Computed values

monoclinic BaMgN4 [C2] by hybrid DFT (HSE06) → atomic volume 15.6 A^3/atom
cubic calcium oxide [F-43m] by r2SCANh → calculated E_gap 4.46 eV; vs expt.: CaO (rocksalt, Fm-3m): band gap = 6.9 eV
hexagonal C2GeSi [P-6m2], pressure: 1.5 GPa by PBEsol+D3 → atomic volume 13.9 A^3/atom
L10 iron platinum by hybrid DFT (HSE06) (remark: without LO-TO splitting) → maximum zone-center phonon frequency (no LO-TO splitting) 239 cm^-1